First-principles data

With HSE06, we obtain for interstitial O in monoclinic HfO2 (P21/c) (charge +1, spin 1/2, about C1 symmetry, nucleus: Hf with 8 O at 2.08 to 2.28 Å, 2.17 Å from the atom with the most spin) (remark: the isotropic part lacks core polarization) a smallest-magnitude principal value of the ¹⁷⁷Hf hyperfine tensor of -15.9 MHz, a hafnium-177 hyperfine interaction tensor eigenvalue with the middle absolute value of -16.6 MHz and a ¹⁷⁷Hf principal hyperfine coupling constant (largest in magnitude) of -17.6 MHz.

Calculations on carbon replacing oxygen in ordered Hf<sub>0.5</sub>Zr<sub>0.5</sub>O<sub>2</sub> (Pc) (polar orthorhombic phase, Hf and Zr in alternate (001) planes, charge +3, spin 1/2, on the O site with 2 Hf and 2 Zr at a mean 2.19 Å, about C1 symmetry, nucleus: Hf with 6 O at 2.03 to 2.29 Å and 1 C at 2.26 Å, 2.26 Å from the atom with the most spin) with HSE06 (remark: the isotropic part lacks core polarization) yield a smallest-magnitude principal value of the ¹⁷⁷Hf hyperfine tensor of 29.5 MHz, a hafnium-177 hyperfine interaction tensor eigenvalue with the middle absolute value of 32.1 MHz and a ¹⁷⁷Hf principal hyperfine coupling constant (largest in magnitude) of 63.0 MHz.